First-principles data

At the DD-r²SCAN level, B replacing C in 3C-carborundum [F4̄3m] (net magnetization 1 μB (q = 0), 0 μB (q = -1)) shows a (-1/0) defect level above the top of the valence band of 0.82 eV and a (-1/0) defect level below the bottom of the conduction band of 1.78 eV. As measured, SiC (3C, F-43m) has a defect level above the valence band of 350 meV (for B, shallow acceptor) and a defect level above the valence band of 0.3 eV (for B, acceptor, shallow level).
At the HSE06 + a hydrogenic model with r²SCAN's band mass level, interstitial Ag in rutile GeO2 [P42/mnm] (remark: a lower state may be missing; less sure for a partly filled d or f shell; the host's gap may be too narrow; this method missed its lab check) shows a (0/+1) defect level above the top of the valence band of 3.75 eV and a (0/+1) defect level below the bottom of the conduction band of 0.02 eV.
According to HSE, an interstitial Fe atom in ferroelectric lithium metatantalate [R3c] (remark: a lower state may be missing; less sure for a partly filled d or f shell; a charge may not be stable; an unsure finite-size correction; the carriers may be the host's own; the host's gap is unsure; the guest may have taken a host atom's site; this method missed its lab check) has a (+5/+6) defect level above the top of the valence band of 0.18 eV and a (+5/+6) defect level below the bottom of the conduction band of 5.25 eV.
According to HSE, an interstitial H atom complexed with Zn replacing Al in alpha-aluminium oxide [R3̄c] (spin magnetic moments of 0 and 1 μB in charge states 0 and -1, respectively, metastable in charge state -1) (remark: one charge is never the lowest (negative U)) has a (-1/0) defect level above the top of the valence band of 6.90 eV and a (-1/0) defect level below the bottom of the conduction band of 1.21 eV.